Calculated properties

Within GGA-PBEsol, C solute at the bcc W Σ7 (321)[-111] STGB (1.06 solute atoms/nm²) (remark: the same calculation in r2SCAN missed its lab check) is found to have a segregation energy from its most stable site in bulk W (negative if bound) (most stable site) of -2.25 eV.